- monoclinic As2Be2GeSb2Sn in C2: DFT-r2SCAN density ρ 5.244 g/cc, average nearest-neighbor distance ⟨d_NN⟩ 2.399 angstrom, a 8.119 angstrom, length of lattice vector b 11.56 angstrom, lattice parameter c 5.741 angstrom, ∠(a, c) of the conventional cell 134.9 deg
- trigonal As3GaIn2 in P3m1: DFT-r2SCAN density ρ 5.457 g/cc, average nearest-neighbor distance ⟨d_NN⟩ 2.547 angstrom, a 4.219 angstrom, lattice parameter c 20.69 angstrom, mean distance between the arsenic site and the 4 closest atoms 2.586 angstrom
- Sn3BiSbSe6 in P312: DFT-r2SCAN density ρ 5.964 g/cc, average nearest-neighbor distance ⟨d_NN⟩ 2.946 angstrom, a 7.122 angstrom, lattice parameter c 7.357 angstrom, average bond length from Sb to its 6 closest atoms 2.913 angstrom, average bond length from Bi to its 6 closest atoms 2.956 angstrom
- monoclinic BaCa3CdTe5 in Cm: DFT-PBEsol density ρ 5.159 g/cc, average nearest-neighbor distance ⟨d_NN⟩ 3.105 angstrom, a 14.86 angstrom, length of lattice vector b 4.486 angstrom, lattice parameter c 11.11 angstrom, ∠(a, c) of the conventional cell 118.9 deg
- COSe in R3m: HSE06+D3 density ρ 2.309 g/cc, average nearest-neighbor distance ⟨d_NN⟩ 1.340 angstrom, a 6.646 angstrom, lattice parameter c 6.032 angstrom, mean first-shell distance ⟨R⟩ for the Se site 1.702 angstrom
- trigonal GeHgS in P3m1: DFT-PBEsol density ρ 7.674 g/cc, average nearest-neighbor distance ⟨d_NN⟩ 2.658 angstrom, mean distance between the germanium site and the 6 closest atoms 2.739 angstrom
- tetragonal Ga5P4Sb in I-4m2: DFT-r2SCAN density ρ 4.527 g/cc, average nearest-neighbor distance ⟨d_NN⟩ 2.401 angstrom, a 3.950 angstrom, lattice parameter c 27.94 angstrom, mean distance between the gallium site and the 4 closest atoms 2.421 angstrom
- tetragonal AgGaSn2 in P4/mmm: DFT-r2SCAN density ρ 7.692 g/cc, average nearest-neighbor distance ⟨d_NN⟩ 3.090 angstrom, a 3.270 angstrom, lattice parameter c 8.377 angstrom, mean distance between the silver site and the 12 closest atoms 3.130 angstrom
- rhombohedral LaLuO6SiZn in R3: DFT-r2SCAN density ρ 7.679 g/cc, average nearest-neighbor distance ⟨d_NN⟩ 1.924 angstrom, a 5.406 angstrom, lattice parameter c 12.90 angstrom, mean distance between the zinc site and the 6 closest atoms 2.089 angstrom
- trigonal As2BiLa3 in P-3m1: DFT-PBEsol density ρ 7.020 g/cc, average nearest-neighbor distance ⟨d_NN⟩ 3.094 angstrom, a 4.400 angstrom, lattice parameter c 10.94 angstrom, mean distance between the lanthanum site and the 6 closest atoms 3.129 angstrom
- MgZn2S3 in Cmc21: DFT-r2SCAN density ρ 3.379 g/cc, average nearest-neighbor distance ⟨d_NN⟩ 2.352 angstrom, a 3.871 angstrom, length of lattice vector b 20.24 angstrom, lattice parameter c 6.303 angstrom, mean distance between the sulfur site and the 4 closest atoms 2.374 angstrom
- Cd2NH in R-3m: DFT-r2SCAN density ρ 7.307 g/cc, average nearest-neighbor distance ⟨d_NN⟩ 2.357 angstrom, a 3.425 angstrom, lattice parameter c 16.09 angstrom, mean distance between the cadmium site and the 6 closest atoms 2.392 angstrom
- trigonal AlGa7S8 in P3m1: r²SCAN+D3(BJ) density ρ 3.716 g/cc, average nearest-neighbor distance ⟨d_NN⟩ 2.323 angstrom, a 3.576 angstrom, lattice parameter c 31.13 angstrom, mean distance between the sulfur site and the 3 closest atoms 2.323 angstrom
- tetragonal Ag2AlSn in P4/mmm: DFT-r2SCAN density ρ 7.883 g/cc, average nearest-neighbor distance ⟨d_NN⟩ 2.955 angstrom, a 4.179 angstrom, lattice parameter c 4.360 angstrom, mean distance between the aluminum site and the 12 closest atoms 2.998 angstrom
- orthorhombic Ca2GaSi3 in Pmm2: DFT-r2SCAN density ρ 3.117 g/cc, average nearest-neighbor distance ⟨d_NN⟩ 2.600 angstrom, a 4.121 angstrom, length of lattice vector b 4.348 angstrom, lattice parameter c 6.961 angstrom, mean distance between the calcium site and the 12 closest atoms 3.201 angstrom
- tetragonal AlGa5Mn4Ru2 in I4mm: DFT-r2SCAN (remark: not the ground state) density ρ 7.818 g/cc, average nearest-neighbor distance ⟨d_NN⟩ 2.610 angstrom, a 4.275 angstrom, lattice parameter c 18.54 angstrom, average bond length from Al to its 8 closest atoms 2.622 angstrom, average bond length from Ga to its 8 closest atoms 2.642 angstrom
- monoclinic Ga2InN2Sb in Cm: DFT-r2SCAN density ρ 5.848 g/cc, average nearest-neighbor distance ⟨d_NN⟩ 2.104 angstrom, a 16.12 angstrom, length of lattice vector b 3.266 angstrom, lattice parameter c 8.780 angstrom, ∠(a, c) of the conventional cell 96.93 deg
- kesterite Cu2GeMnS4: DFT-r2SCAN density ρ 4.186 g/cc, average nearest-neighbor distance ⟨d_NN⟩ 2.283 angstrom, a 5.318 angstrom, lattice parameter c 10.74 angstrom, mean distance between the copper site and the 4 closest atoms 2.300 angstrom [experiment: Cu2GeMnS4 (orthorhombic, Pmn21): density 4.0999 g/cm³ (X-ray density)]
- tetragonal La2LuNSn in P4/mmm: DFT-r2SCAN density ρ 7.818 g/cc, average nearest-neighbor distance ⟨d_NN⟩ 2.657 angstrom, a 5.184 angstrom, lattice parameter c 4.628 angstrom, mean distance between the lutetium site and the 2 closest atoms 2.314 angstrom
- orthorhombic GeNbSiW in Pmm2: DFT-r2SCAN density ρ 9.806 g/cc, average nearest-neighbor distance ⟨d_NN⟩ 2.572 angstrom, a 3.139 angstrom, length of lattice vector b 7.447 angstrom, lattice parameter c 5.468 angstrom, mean distance between the niobium site and the 12 closest atoms 2.881 angstrom
- monoclinic BrCl3Fr6H2 in Cm: DFT-r2SCAN density ρ 4.887 g/cc, average nearest-neighbor distance ⟨d_NN⟩ 3.454 angstrom, a 25.94 angstrom, length of lattice vector b 4.944 angstrom, lattice parameter c 8.567 angstrom, ∠(a, c) of the conventional cell 109.3 deg
- monoclinic GeS2 in P21/c: r²SCAN+D3(BJ) density ρ 3.121 g/cc, average nearest-neighbor distance ⟨d_NN⟩ 2.221 angstrom, a 6.122 angstrom, length of lattice vector b 8.130 angstrom, lattice parameter c 5.978 angstrom, ∠(a, c) of the conventional cell 102.0 deg [experiment: GeS2 (phase not stated): density 2.94 g/cm³ (287 K)]
- orthorhombic CGe2Si3Sn2 in Amm2: DFT-r2SCAN density ρ 4.625 g/cc, average nearest-neighbor distance ⟨d_NN⟩ 2.232 angstrom, a 3.908 angstrom, length of lattice vector b 7.909 angstrom, lattice parameter c 11.13 angstrom, average bond length from Si to its 2 closest atoms 2.320 angstrom
- tetragonal Ag2SiTe4Zn in I-42m: DFT-r2SCAN density ρ 5.678 g/cc, average nearest-neighbor distance ⟨d_NN⟩ 2.622 angstrom, a 6.085 angstrom, lattice parameter c 12.95 angstrom, mean distance between the tellurium site and the 4 closest atoms 2.695 angstrom